Calculated properties

* FeB-type titanium monosilicide [Pnma, #62]: r²SCAN formation energy per atom -0.8 eV/atom; vs observed: formation enthalpy = -164.6 kJ/mol (298 K)